SnMgSi₂O₆ [R3]; SevenNet-l3i5+D3(BJ) (machine-learned potential); formation energy: -2.36 eV per atom
FeNbTa₂Zr₂ [C2/m]; WC (remark: doubtful: it includes the strain energy of another functional's geometry); formation energy: -0.11 eV per atom
SnPt₅ [C2/m]; r2SCAN meta-GGA; formation energy: -0.23 eV per atom
Mn₂NbHf [Fm3̄m]; optB88-vdW (remark: doubtful: it includes the strain energy of another functional's geometry); formation energy: -0.17 eV per atom